At the HSE06 on r²SCAN geometries level, an O atom (bonded to 4 Zn at 1.91 to 2.00 Å) in a-Ga-Zn-O (cation ratio Ga:Zn = 1:2) (defect-free, melt-quenched sample 3) (remark: such values missed their lab check; a learned potential made the glass) shows a quadrupole coupling C_Q of ¹⁷O of 1.57 MHz.
At the r²SCAN+rVV10 level, the band of the twist of CH2 bonded to C and N (3 modes per cell) at the reacting site after the step Si-H* + Hf(NEtMe)4 → Si-Hf(NEtMe)3* + HNEtMe on Si0.5Ge0.5(100)-(2×1) with the single dangling bond of every dimer atom passivated by H (cell area 1.2 nm²) (remark: one random arrangement of the alloy; the product may have lower forms) shows a share of the named motion in the band of 58 %.
According to rev-vdW-DF2, the band of the scissor of CH2 bonded to C and Rh (mixed with the antisymmetric deformation of CH3 bonded to C; one mode per cell) at the reacting site after the step ZnEt2 → ZnEt* + Et* on clean Rh(111) (cell area 1.0 nm²) (remark: such values missed their lab check in r2SCAN+rVV10; the product may have lower forms) has a harmonic wavenumber of 1388 cm-1.
According to rev-vdW-DF2, SiH2CH3 on Si-terminated tetragonal MoSi2(112) with 16.9 preadsorbed F atoms per nm² (surface cell area 1.24 nm²) (remark: the surface itself rearranges; the layer rearranges into a higher form than its reference, and a lower one may exist; an adsorbed state may be short-lived; the layer has a lower arrangement that the search missed; may include a further rebuilding of the surface) has a shortest bond from adsorbate Si to surface Si of 2.44 Å, a C-H bond length within the adsorbate of 1.10 Å, a C-Si bond length within the adsorbate of 1.88 Å and a Si-H bond length within the adsorbate of 1.49 Å.
At the r²SCAN+rVV10//rev-vdW-DF2 level, Ni(CH3NC(CH3)NCH2)(Me-amd) adsorbed on Ni/Si-terminated NiSi(010) (axes b < a < c) (Me-amd: N,N'-dimethylacetamidinate) (remark: the same calculation in rev-vdW-DF2 missed its lab check; the surface itself rearranges) shows a formation energy (against Ni(s), CH4(g), NH3(g) and H2(g)) of 6.34 eV.
At the transition-state theory on r²SCAN+rVV10 level, the reaction GeH4(g) + H* → GeH3* + H2(g) (exchange with a surface group; the molecule's H atom bonds to the surface group's H atom, and the rest of the molecule stays on the surface) at a surface N adatom on H-passivated InN(0001) (2×2) surface with N adatoms (1.30 nm² surface cell) (remark: not checked against measurements) shows a log10 of the rate of crossing the barrier in s⁻¹ (from the gas at 1 Torr, per free site, 400 °C) of -6.8, a log10 of the rate of crossing the barrier in s⁻¹ (from the gas at 1 Torr, per free site, 550 °C) of -5.0, a log10 of the rate of crossing the barrier in s⁻¹ (from the gas at 1 Torr, per free site, 700 °C) of -3.7, a log10 of the rate constant of crossing the barrier in s⁻¹ (from the adsorbed state, 400 °C) of -0.4, a log10 of the rate constant of crossing the barrier in s⁻¹ (from the adsorbed state, 550 °C) of 1.7 and a log10 of the rate constant of crossing the barrier in s⁻¹ (from the adsorbed state, 700 °C) of 3.2.
According to B3LYP-D4/C-PCM, TS1 for Sn–O bond cleavage in Sn(OH)3-OSn(OH)3 (SnO2 cluster model) by aqueous HF2⁻ (3 further explicit waters, etchant at 1 mol/L, a path on which the metal first binds the new group; at this point: Sn-F forms and H transfer) has a magnitude of the imaginary frequency of 83 cm-1, a Sn-F distance (forming bond) of 2.490 Å and an angle between the forming bond and the bond to the leaving group of 109 degrees.
At the LAK on r²SCAN geometries level, an In atom (bonded to 5 O; to 6 O without the defect; 2.77 Å from the defect) at an O vacancy holding one H (charge -1; as H on metal; the missing O was bonded to 2 In and 2 Ga; nearest metals Ga at 1.6 Å, In at 2.1 Å, Ga at 2.2 Å, In at 2.8 Å and Zn at 3.4 Å) in In-Ga-Zn oxide (amorphous, 3:2:1 metal atomic ratio) (remark: such values missed their lab check, which had only other elements; a learned potential made the glass; it may ionize in a larger cell; metals trap two of the electrons, and in HSE06 such forms are almost never as stable as charge +1) shows a quadrupole coupling C_Q of ¹¹⁵In of 272 MHz.